ordered Zr0.75Ti0.25O2 in I-42m by MS2 (remark: doubtful: it includes the strain energy of another functional's geometry) => ΔH_mix relative to ZrO2 (P42/nmc) and TiO2 (P42/nmc) -21.54 meV per atom